Simulation summary

At the hybrid DFT (HSE06) level, conduction electrons in Cu1 Sm1 Sn1 (P63mc) shows a Seebeck coefficient at 300 K and a carrier concentration of 1e+18 cm⁻³ of -13 μV K⁻¹, a Seebeck coefficient at 300 K and a carrier concentration of 1e+19 cm⁻³ of -13 μV K⁻¹, a Seebeck coefficient at 300 K and a carrier concentration of 1e+20 cm⁻³ of -14 μV K⁻¹ and a Seebeck coefficient at 300 K and a carrier concentration of 1e+21 cm⁻³ of -14 μV K⁻¹.
According to DFT (r2SCAN), Zn2Te3O8 (C2/c) has a pressure coefficient of the highest-frequency mode of 4.4 cm-1/GPa, a −d ln ω_max/d ln V of 0.27, a γ_min for phonon modes with ω ≥ 50 cm-1 of -0.8 and a K of 46 GPa.
At the hybrid DFT (HSE06) level, Dy2 S4 Sr1 (Pnma) shows a high-frequency dielectric constant of 5.31, an optical refractive index of 2.31, a birefringence magnitude of 0.069, a sub-gap reflectivity R of 0.156 and a high-frequency polarizability α_∞ of 24.2 Å³ per formula unit.
At the r2SCAN + SOC level, conduction electrons in Li2 Mo2 O10 U1 (P-1) (remark: The electrons are so heavy that they may hop rather than move in bands, which the calculation assumes) shows a Seebeck coefficient at 900 K and a carrier concentration of 1e+18 cm⁻³ of -822 μV K⁻¹, a Seebeck coefficient at 900 K and a carrier concentration of 1e+19 cm⁻³ of -623 μV K⁻¹, a Seebeck coefficient at 900 K and a carrier concentration of 1e+20 cm⁻³ of -424 μV K⁻¹ and a Seebeck coefficient at 900 K and a carrier concentration of 1e+21 cm⁻³ of -225 μV K⁻¹.
At the HSE06 + SOC level, holes in Ba2 La1 O6 Ta1 (R-3) shows a Seebeck coefficient at 900 K and a carrier concentration of 1e+18 cm⁻³ of 884 μV K⁻¹, a Seebeck coefficient at 900 K and a carrier concentration of 1e+19 cm⁻³ of 686 μV K⁻¹, a Seebeck coefficient at 900 K and a carrier concentration of 1e+20 cm⁻³ of 488 μV K⁻¹ and a Seebeck coefficient at 900 K and a carrier concentration of 1e+21 cm⁻³ of 290 μV K⁻¹.
According to r2SCAN + SOC, electrons in Sr2GaSbO6 (Fm-3m) has a Seebeck coefficient at 600 K and a carrier concentration of 1e+18 cm⁻³ of -396 μV K⁻¹, a Seebeck coefficient at 600 K and a carrier concentration of 1e+19 cm⁻³ of -206 μV K⁻¹ and a Seebeck coefficient at 600 K and a carrier concentration of 1e+20 cm⁻³ of -67 μV K⁻¹.
According to r2SCAN+rVV10, AsSeI (P21/c) (at 600 K) has a frequency at 50% cumulative lattice thermal conductivity for 100 nm grains of 32 cm-1 and a frequency at 90% cumulative lattice thermal conductivity for 100 nm grains of 73 cm-1.
At the r2SCAN + SOC level, holes in Ba4Nb2O9 (P-3m1) shows a Seebeck coefficient at 300 K and a carrier concentration of 1e+18 cm⁻³ of 690 μV K⁻¹, a Seebeck coefficient at 300 K and a carrier concentration of 1e+19 cm⁻³ of 492 μV K⁻¹, a Seebeck coefficient at 300 K and a carrier concentration of 1e+20 cm⁻³ of 301 μV K⁻¹ and a Seebeck coefficient at 300 K and a carrier concentration of 1e+21 cm⁻³ of 152 μV K⁻¹.